hydroxylated α-cristobalite SiO2(101) (single silanols, 4.9 OH/nm²), N atom (in C6H16HfN2O; bonded to 2 C and Hf; N-C 1.45 Å, N-Hf 2.05 Å) of the adsorbed product of the step O-Hf(NEtMe)3* + O → O-HfO(NEtMe)2* + NEtMe (earlier: Hf(NEtMe)4 binds at O-H and loses NEtMe as HNEtMe), coverage 0.61 per nm²
functional: PBEsol ΔSCF on r2SCAN+rVV10 geometries
remark: not checked against measurements; the product may have lower forms
N 1s core-level shift relative to N bonded to 2 C and one Hf in gas-phase Hf(NEtMe)4: 0.87 eV

ZnInGaO4 [R3m, No. 160], vacancy on O's site, ordered model, (1 Ga + 3 In)-coordinated O site, charge +2, no free-carrier scattering, 1e20 defects/cm³
functional: PBEsol (partly with r2SCAN force constants) + T-matrix and Boltzmann transport
remark: the same calculation in r2SCAN missed its lab check on dopants that give free carriers; the defect's scattering is probably a little low; the real, disordered material conducts heat much less well; a lower structure may have been missed; this charge state may not be the stable one
⟨τph-def⁻¹⟩ at 0.5 THz: 0.031 ns⁻¹
⟨τph-def⁻¹⟩ at 1 THz: 0.52 ns⁻¹
⟨τph-def⁻¹⟩ at 1.5 THz: 2.7 ns⁻¹

bare alpha-Al2O3(0001), reaction AlCl3(THF)* + THF(g) → AlCl3(THF)2* at a top Al atom (originally bonded to 3 O), 1.37 nm² cell
functional: HSE06-D3(BJ)//r2SCAN+rVV10
remark: not checked against measurements; a state may be metastable; crowded by its periodic images
ligand-uptake reaction energy: -0.89 eV

wurtzite GaN [P63mc], S on N's site next to a vacancy of Ga, net spin 3 μB at charge +1 and 2 μB at charge 0, in a metastable form at charge 0
functional: DFT (r2SCAN)
remark: the spin is unsure; such values missed their lab check
Franck–Condon energy EFC in final charge state +1, from the ground-state geometry of initial charge state 0: 0.46 eV
dimensionless Huang–Rhys coupling constant S for the defect relaxing in charge state +1 from its charge 0 geometry: 11
effective phonon frequency ħΩ for charge state +1 in the +1/0 configuration coordinate diagram: 33 meV
Franck–Condon energy EFC in final charge state 0, from the ground-state geometry of initial charge state +1: 0.38 eV
dimensionless Huang–Rhys coupling constant S for the defect relaxing in charge state 0 from its charge +1 geometry: 8.7
effective phonon frequency ħΩ for charge state 0 in the +1/0 configuration coordinate diagram: 33 meV